Computed values

With ωB97M-V/SMD//B3LYP-D4, we obtain for TS2 of Cd–Te bond oxidation by H$_2$O$_2$(aq), Cd(OH)(H$_2$O)$_2$–TeH model cluster of CdTe (3 further explicit waters, etchant at 1 mol/L, multistep oxidation; at this point: H transfer) a Wiberg bond index of the Cd–Te bond to the leaving group of 0.38, an intrinsic atomic orbital partial charge on the central cadmium atom of 1.44 e and an IAO atomic charge on the departing Te atom of 0.62 e.